We ran rev-vdW-DF2//r²SCAN+rVV10 on the reaction hexyne → C6H10(HO)* (in which the surface's Si-O bond parts, with what it took from the surface in brackets; hexyne = 3-hexyne) on amorphous SiO₂ surface with an OH density of 4.1 nm⁻² (1.45 nm² cell) (remark: r2SCAN+rVV10 missed its lab check on barriers; one patch of a glass that a learned potential made; the slab has a lower form) and found that its transition-state energy relative to the adsorbed state is 1.96 eV and its TS energy relative to separated reactants is 1.14 eV.

We ran rev-vdW-DF2//r²SCAN+rVV10 on the reaction SiH4(g) + Cl* → H* + SiH3Cl(g) (exchange with a surface group; the two bonds swap partners) at a surface Si atom on Si(111):Cl (1.15 nm² cell) (remark: not checked against measurements) and found that its forward reaction barrier from the adsorbed state is 1.99 eV, its transition state energy with respect to the isolated reactants is 1.85 eV, its reverse activation barrier measured from the adsorbed final state is 2.10 eV and its overall energy barrier including desorption (largest rise from any state to a later one) is 1.99 eV.

When the etch step (*N)2(*NH)Si(SH) + H2O(g) → (*N)2Si(OH)(SH)···*NH2 (H2O adding across the Si-N back bond (to *NH)) on (0001) surface of β-Si₃N₄ terminated by NH₂ (6.0 nm⁻²) and NH (6.0 nm⁻²) (1.50 nm² cell) is calculated with HSE06-D3(BJ)//r²SCAN+rVV10 (remark: r2SCAN+rVV10 missed its lab check on barriers), the ΔE‡ relative to the adsorbed reactants is 1.88 eV, the barrier height relative to the separated reactants is 1.48 eV and the reverse activation energy is 0.68 eV.

When the reaction PH3(g) + Cl* → PH2* + HCl(g) (exchange with a surface group; the two bonds swap partners) at a surface Ge atom next to Ge on chlorine-covered silicon (001) 2×1 surface (2.36 nm² cell) is calculated with rev-vdW-DF2//r²SCAN+rVV10 (remark: not checked against measurements), the forward reaction barrier from the adsorbed state is 0.67 eV, the transition state energy with respect to the isolated reactants is 0.54 eV and the reverse activation energy from an intermediate is 0.22 eV.